First-principles data

Formula; Case; Method; Remark; Harmonic wavenumber (intensity-weighted mean) [cm-1]
α-cristobalite SiO2(101) with 4.9 single silanols per nm²; "band of the antisymmetric C-H stretch of CH3 bonded to N (the higher in wavenumber of 2 such; 5 modes per cell) at the reacting site before the step O-Mo(NMe2)3* → O-MoH(NMe2)2* + MeN=CH2 (earlier: Mo(NMe2)4 binds at O-H and loses NMe2 as HNMe2), 1.6 nm² cell"; PBEsol; such values missed their lab check in r2SCAN+rVV10; 3033